Computed values

formula, symmetry, case, theory, remark, result
"heavily molybdenum-doped ZnO (P63mc, 6.25% of the zinc replaced, 2.6×10²¹ dopant atoms/cm³)", -, "periodic array of neutral dopants, at the undoped r2SCAN lattice, no spin-orbit coupling", r²SCAN, the same calculation in HSE06 missed its lab check, "BM shift (undoped host, RBA, same electron density n) 1.998 eV; Drude effective mass of the dopant-free host with as many conduction electrons, modelled with rigid bands 0.584 m₀; unscreened plasma frequency ħω_p (rigid-band model of the undoped host, same electron density) 2.50 eV"
Cl at the (10-12)[1-210] symmetric tilt grain boundary in hcp Ru, -, one solute atom per 0.69 nm², r²SCAN, only its sign was checked against measurements, "Rice-Wang change in cleavage work per impurity atom (negative when embrittling), impurity at its minimum-energy site on either cleaved surface -5.50 eV; ΔW_sep per unit area with the solute on its preferred fracture surface, at the most stable site -1.29 J/m^2"
thermal ALD recipe for NiSi₂ that doses cyclopentadienyl allyl nickel and then SiH₃CH₃ onto the Si-terminated NiSi₂(111) substrate, -, "doses: 10 Pa for 2 s then 100 Pa for 10 s, with 5 s purges", a mean-field microkinetic model on RPBE//rev-vdW-DF2 (worse than guessing on published processes), "this model missed its lab check; growth from the precursor alone may be false; the model has no sink for the precursor's carbon, so any that stays limits growth; saturation is unsure, as dense layers rebuild the surface; no growth of NiSi2, with solid SiC favoured; that may be false, as this functional puts deposition too far uphill", net Ni loading per cycle at T = 100 °C 0.00 atoms/nm²; net Si loading per cycle at T = 100 °C 0.00 atoms/nm²
α-PbO2-type TiO2 with 2 Gd for Ti and 1 O vacancy in 12 formula units, -, "lowest arrangement found, stress-free, space group P1", HSE06 on r²SCAN+rVV10 geometries, not checked against measurements; the α-PbO2-type cell is partly reconstructed; the α-PbO2-type cell's phonons weren't tested; 4f levels left out, calculated energy band gap 4.33 eV
amorphous HfO2 with 6.7 OH per nm², -, "inhibitor layer of butyltrihydroxysilane (bound by Si(nBu)(OH)3 + OH* → SiC4H11O3* + H2O), 1.19 nm² cell", ωB97M-V//r²SCAN+rVV10, r2SCAN+rVV10 missed its lab check on layers' densities and losses; one patch of a glass that a learned potential made; sensitive to the site; some protons have moved, differential reaction energy per molecule between coverages of 0 and 0.8 nm⁻² -1.50 eV; differential reaction energy per molecule between coverages of 0.8 and 1.7 nm⁻² -1.32 eV; differential reaction energy per molecule between coverages of 1.7 and 2.5 nm⁻² -1.07 eV; differential reaction energy per molecule between coverages of 2.5 and 3.3 nm⁻² -1.05 eV; differential reaction energy per molecule between coverages of 3.3 and 4.2 nm⁻² -0.61 eV; differential reaction energy per molecule between coverages of 4.2 and 5 nm⁻² -0.15 eV
N₂ on a distorted clean cubic TaN(100) surface, -, "coverage 0.65 per nm², intact", vdW-DF2, "the thin slab distorts; the surface is metastable, as it has a lower form", d_min(N_ads-Ta_surf) 2.06 angstrom
wurtzite AlN with Ca on 8.33% of the cation sites and Si on 8.33% of the cation sites, -, "(0001) film at +1% biaxial strain, one quasi-random Al40Ca4Si4N48 cell, lowest unconstrained path found for polarization reversal in 48 formula units", r²SCAN+rVV10, not checked against measurements, polarisation switching barrier 77.4 meV per formula unit
AlTiN₂, I4₁/amd, "interstitial Zn (Znᵢ) diffusion, an ordered alloy", r²SCAN, -, "net atomic charge of Zn from Bader analysis, lowest-energy state 0.62 e; μ(Zn) in the lowest-energy state 0.0 μB; defect-induced volume change upon relaxation, lowest-energy state 20.7 Å³; d_min(Zn-N) in the lowest-energy configuration 1.86 angstrom; d_min(Zn-Al) in the lowest-energy configuration 2.21 angstrom; d_min(Zn-Ti) in the lowest-energy configuration 2.24 angstrom"
otherwise H-covered Si(001)-2×1 with rebonded SB steps, -, "reaction Ge2H6(g) → GeH3* + GeH3* (dissociative adsorption) at the two atoms of the upper terrace's last dimer (bare Si and bare Si), 4.73 nm² cell", transition-state theory on r²SCAN+rVV10, this method missed its lab check on barriers, log10 of the reaction rate per free site in s⁻¹ from the gas at 1 Torr and 400 °C 0.2; log10 of the reaction rate per free site in s⁻¹ from the gas at 1 Torr and 600 °C 0.5; log10 of the reaction rate per free site in s⁻¹ from the gas at 1 Torr and 800 °C 0.8; log10 of the reaction rate per free site in s⁻¹ from the gas at 1 Torr and 1000 °C 1.0; log10(k/s⁻¹) from the adsorbed state at 400 °C 9.0; log10(k/s⁻¹) from the adsorbed state at 600 °C 9.7
Mg-doped wurtzite ZnO with Mg on 75% of cation sites, -, "stress-free, one quasi-random Mg36Zn12O48 cell, single domain", PBEsol, the same calculation in r2SCAN+rVV10 missed its lab check, "piezoelectric strain constant d33 25.6 pm/V; piezoelectric strain constant d31 -10.6 pm/V; piezoelectric strain constant d15 -8.4 pm/V; d33,f with in-plane substrate clamping, along c 11.61 pm/V"
amorphous In-Zn mixed oxide with a molar In-to-Zn ratio of 2:1, -, "O atom (bonded to 2 In and 1 Zn; 2.92 Å from the defect) at interstitial H (charge -1; as a hydroxyl; nearest metals In at 2.5 Å, In at 2.8 Å, In at 2.8 Å, In at 3.1 Å and In at 3.4 Å)", r²SCAN, "such values missed their lab check; a learned potential made the glass; metals trap two of the electrons, and in HSE06 such forms are almost never as stable as charge +1; includes a lasting rearrangement of the glass", C_Q (e²qQ/h) of ¹⁷O 5.05 MHz; η (EFG) 0.47
beta-Si₃N₄, P6₃/m, "substitutional Ge on the N site, charge -2, spin 1/2, on the N site with 3 Si at a mean 1.74 Å, about Cs symmetry, nucleus: N with 3 Si at 1.72 to 1.76 Å, 3.09 Å from the atom with the most spin", DD-PBE0 on HSE06 geometries, this charge is never the stable one, isotropic hyperfine parameter A_iso of ¹⁴N 29.0 MHz; dipolar hyperfine coupling T of ¹⁴N (A∥ = A_iso + 2T) 1.77 MHz; ¹⁴N nuclear quadrupole coupling constant -2.30 MHz; Voronoi atomic spin population ρ 0.058 electrons
the Σ77 (8-23)[11-2] symmetric tilt grain boundary in fcc Cu, -, -, r²SCAN, -, nearest-neighbor Cu-Cu distance (shortest) 2.34 angstrom
Yb-doped wurtzite GaN with Yb on 4.17% of cation sites, -, "stress-free, one quasi-random Ga46Yb2N48 cell, lowest unconstrained path found for polarization reversal in 48 formula units", r²SCAN+rVV10, 4f levels left out, transition-state volume per cation 23.59 Å³; axial ratio c/a at the transition state 1.643; calculated energy band gap (at the transition state) 2.16 eV
COS adsorbed on bare α-Al2O3(0001), -, "coverage 0.73 per nm², intact", HSE06-D3//r²SCAN+rVV10, not checked against measurements, adsorption energy (negative if bound) -1.59 eV
a-InGaZnO (In:Ga:Zn = 2:1:1), -, "O atom (neighbours In at 2.06 Å (which has 5 O), In at 2.13 Å (6 O), In at 2.15 Å (5 O); 2.97 Å from the defect) at an O vacancy (charge +2; the missing O was bonded to 1 In and 2 Ga; nearest metals In at 2.1 Å, Ga at 2.6 Å, Ga at 2.7 Å, Zn at 3.2 Å and In at 3.3 Å)", LAK ΔSCF on r²SCAN geometries, "not checked against measurements; a learned potential made the glass; without the cell's charged background, about 0.2 eV higher per unit of positive charge", O 1s core-level shift (CLS) from the mean O binding energy in the pristine film -1.01 eV
the gas-phase dissociative electron attachment e⁻ + Sn(OtBu)2 → Sn(OtBu)⁻ + OtBu, -, -, B2GP-PLYP-D3(BJ)//ωB97X-D3(BJ), not checked against measurements, thermochemical reaction threshold ΔE(0 K) 2.83 eV
polar o-ZrO₂ co-doped on the cation sublattice with Y (6.25%) and Ta (6.25%), -, "clamped to the polar phase's (001) plane at -2% biaxial strain, in its own lowest orientation, one quasi-random Zr28Y2Ta2O64 cell", r²SCAN+rVV10, -, effective coordination number of O 3.3; mean bond length around O 2.139 angstrom
low-density non-crystalline InGaZnO₄ (mass density 4.75 g/cm³), -, "Ga atom (bonded to 4 O; 2.68 Å from the defect) at an O vacancy (charge +2; the missing O was bonded to 2 In and 1 Ga; nearest metals In at 2.1 Å, In at 2.3 Å, Ga at 2.7 Å, Ga at 3.3 Å and Ga at 3.9 Å)", r²SCAN, such values missed their lab check; a learned potential made the glass, ⁷¹Ga quadrupolar coupling constant C_Q 13.8 MHz; η (EFG) 0.54
the gas-phase dissociative ionization e⁻ + Ga(OAc)3 → Ga(OAc)2⁺ + OAc + 2 e⁻, -, -, PBE0-D3(BJ)//ωB97X-D3(BJ), not checked against measurements, thermochemical reaction threshold ΔE(0 K) 10.78 eV
asymmetric 90° grain boundary (1 -1 0)/(0 0 -1) in D023 Al3Zr, -, -, PBEsol, not checked against measurements, grain-boundary energy γ_GB 1 J/m^2
protolytic elimination of HCl from GeCl₄ + CH₃OH to form GeCl₃OCH₃ in the gas phase, -, -, transition-state theory with Eckart tunneling on ωB97M-V//ωB97X-D3(BJ), this method missed its lab check on rates, log10(k_∞/k_coll) at 100 °C -14.3; log10(k_∞/k_coll) at 200 °C -12.3; log10(k_∞/k_coll) at 300 °C -11.0; log10(k_∞/k_coll) at 400 °C -10.0
"aniline adsorbed on hydroxylated monoclinic ZrO2(-111), with 4.5 bridging OH per nm²", -, "coverage 0.75 per nm², intact", r²SCAN+rVV10, not checked against measurements; a bond of the surface opens, adsorption energy (negative if bound) -1.47 eV
polar Pca2₁ phase of ZrO₂ with 6.25 cat.% Si, -, "(111) film at +1% biaxial strain, one quasi-random Zr30Si2O64 cell, lowest unconstrained path found for polarization reversal in 32 formula units", HSE06 on r²SCAN+rVV10 geometries, not checked against measurements; the polar phase is strongly distorted; the path passes a structure below both polar states, polarisation switching barrier 5.7 meV per formula unit